First-principles data

LuAu2 intermetallic [I4/mmm, tetragonal] by r2SCAN+rVV10 → crystal cohesive energy 4.99 eV/atom
sodium antimonide NaSb [P21/c, monoclinic] by DFT (r2SCAN) → crystal cohesive energy 2.27 eV/atom
lead copper oxide PbCu2O2 [C2/c, monoclinic] by r2SCAN+rVV10 → crystal cohesive energy 4.22 eV/atom
CaMg2Bi2 [P-3m1] by r2SCAN+rVV10 → crystal cohesive energy 2.89 eV/atom
manganese phosphorus triselenide [R-3, rhombohedral] by r2SCAN+rVV10 → crystal cohesive energy 3.53 eV/atom
cesium gadolinium cadmium selenide CsGdCdSe3 [Cmcm, orthorhombic] by DFT (r2SCAN) → crystal cohesive energy 3.82 eV/atom
ytterbium [Fm-3m, cubic] by DFT (r2SCAN) → crystal cohesive energy 2.02 eV/atom; vs measured: Yb (phase not stated): cohesive energy 36.5 kcal/mol (heat of vaporization at 0 K)
B2 RhGa [Pm-3m], on the r2SCAN structure by RPA → crystal cohesive energy 4.93 eV/atom
double perovskite Ca2InNbO6 by DFT (r2SCAN) → crystal cohesive energy 5.91 eV/atom
yttrium nickel silicide YNiSi3 [Cmmm, orthorhombic] by r2SCAN+rVV10 → crystal cohesive energy 5.47 eV/atom
ytterbium nickel phosphide Yb2Ni12P7 [P-6, hexagonal] by DFT (r2SCAN) → crystal cohesive energy 4.76 eV/atom
BaSrTi2O6 [Fm-3m] by r2SCAN+rVV10 → crystal cohesive energy 6.61 eV/atom
boron carbide [Cm, monoclinic], structure relaxed at the r²SCAN level by RPA → crystal cohesive energy 6.04 eV/atom; vs measured: B4C (R-3m): cohesive energy 3020 kJ/mol
ilmenite nickel titanate by DFT (r2SCAN) → crystal cohesive energy 6.03 eV/atom
FeB-type HfSi [Pnma], on the r2SCAN structure by RPA → crystal cohesive energy 6.15 eV/atom
TiCl4 [P21/c] by r2SCAN+rVV10 → crystal cohesive energy 3.92 eV/atom
Sn2Ta2O7 [Fd-3m] by DFT (r2SCAN) → crystal cohesive energy 6.18 eV/atom
Mg3Sb2 [P-3m1], on the r2SCAN+rVV10 structure by RPA → crystal cohesive energy 2.45 eV/atom
spinel cadmium ferrite [Fd-3m, cubic] by r2SCAN+rVV10 → crystal cohesive energy 4.78 eV/atom
gallium phosphide by r2SCAN+rVV10 → crystal cohesive energy 3.80 eV/atom; vs measured: cohesive energy 3.677 eV per atom (sphalerite, atomization enthalpy at 298 K, emf)
mullite-type PbAlO(BO3) by DFT (r2SCAN) → crystal cohesive energy 5.96 eV/atom
lanthanum gold antimonide LaAuSb2 [P4/nmm, tetragonal] by DFT (r2SCAN) → crystal cohesive energy 3.96 eV/atom
potassium copper indium selenide K2CuIn3Se6 [C2/c, monoclinic] by DFT (r2SCAN) → crystal cohesive energy 3.26 eV/atom
calomel (mercurous chloride), structure from r2SCAN with the rVV10 vdW correction by RPA → crystal cohesive energy 1.45 eV/atom; vs measured: cohesive energy 631.21 kJ/mol for Hg2Cl2, or 1.6355 eV per atom (enthalpy of atomisation at 298 K)